When In4HgTe3 (space group P2/c) is calculated with r2SCAN+rVV10, the E_f is -0.3 eV per atom.
We ran r2SCAN+rVV10 on GaLa2N3 (space group C2/c) and found that its E_f is -1.3 eV per atom.